First-principles data

| Compound | System | Method | Remark | Result |
|---|---|---|---|---|
| AlN(0001) with 75% NH<sub>2</sub> and 25% NH<sub>3</sub> on the top-layer Al sites | surface N atom (bonded to 2 H and Al, and to Al of the adsorbate; donating 2 H bonds to N; 0.1 Å above the adsorbate-free surface's top heavy atom) beside intact adsorbed AlMe2(OiPr), areal coverage of 1.00 per square nanometer | r2SCAN ΔSCF on r2SCAN+rVV10 geometries | its lab check passed, but had no case like this; the slab has an unscreened polarization field; the slab's own field lowers the top's lines by roughly 0.55 eV against the substrate's | N 1s XPS binding energy referred to the vacuum level of the surface before adsorption and calibrated to a single measured peak 402.01 eV; E<sub>B</sub>(N 1s) − E<sub>B</sub>(substrate N 1s) 1.31 eV; ΔBE_initial(N 1s) vs. substrate peak 0.57 eV |
| dissociative electron capture by gaseous RuF₃Cl to give RuF₃ + Cl⁻ | - | ωB97M-V//ωB97X-D3(BJ) | not checked against measurements; a ground state's spin is unsure | thermochemical threshold E<sub>th</sub>(0 K) -1.38 eV |
| amorphous Si<sub>3</sub>N<sub>4</sub> with 4.3 NH<sub>2</sub> and 4.3 NH per 100 Å² of surface | reaction imidazole → N2C3H3* + H* (by N-H scission, opening one of the surface's Si-N bonds), 1.16 nm² supercell | rev-vdW-DF2//r2SCAN+rVV10 | not checked against measurements; its edge-sharing tetrahedra may be unusually reactive; one patch of a glass that a learned potential made; the slab has a lower form | reaction energy from the separated reactants to the adsorbed products, with the surface annealed -0.65 eV |
| organosilicate glass (SiCOH) with CH3/Si = 2/3 (Si<sub>27</sub>C<sub>18</sub>O<sub>45</sub>H<sub>54</sub> model) | reaction Si-O + H2S → Si-SH + H-O of one molecule with one Si-O bond, site selected for a low-energy activated complex, Si–O distance 1.63 Å, first shell of 3 O and 1 C for the attacked Si and 2 Si for the leaving O, Si–O–Si = 140° | rev-vdW-DF2 on r2SCAN+rVV10 geometries | not checked against measurements; the glass is a bond-switching model | ΔE(free molecule + empty glass → pre-reaction complex) -0.34 eV |
| gas-phase reaction cyclo[CH(CH2CH3)CH2CH2CH2CH2] → cyclo[CH(CH2)CH2CH2CH2CH2] + CH3 | - | a collision-limit estimate on ωB97M(2)//PBE0-D3(BJ) with Lindemann falloff | not checked against measurements | log10(k<sub>max</sub> / s⁻¹) at 300 °C in 100 Pa N<sub>2</sub>, with k<sub>max</sub> an upper bound on the rate constant -15.2 |
| T-phase (P42/nmc) HfO<sub>2</sub> (101) film with 3 layers of metal ions and vacuum on both sides | hkl in the 3.6 × 3.6 × 5.2 Å cell setting, 4 H<sub>2</sub>O/45 Å² adsorbed on each face | r2SCAN on r2SCAN+rVV10 geometries | not checked against measurements; it may have no barrier to the lower form; only metastable | E − E<sub>ref</sub> (ref.: bulk monoclinic P21/c with isolated H<sub>2</sub>O at 0 K) -4.7 meV per cation |
| decomposition of chemisorbed or physisorbed CH<sub>2</sub>NH to surface-bound CHNH and H on Al/Ni-terminated NiAl(110) | - | rev-vdW-DF2 | this method missed its lab check | activation barrier relative to the adsorbed reactant 0.46 eV; TS energy vs. gas-phase reactant -0.72 eV |
| GaMe3 adsorbed on fluorinated bixbyite In2O3(111), with 10.1 F per nm² | coverage 0.56 per nm², reacted: split into GaC2H6 (on F) and CH3 (on In), 1 Ga-C bond opened | RPBE-D3//r2SCAN+rVV10 | not checked against measurements; one of several forms of this termination; other products may be lower | reactive chemisorption energy, gas-phase reference (negative = exothermic) -2.03 eV |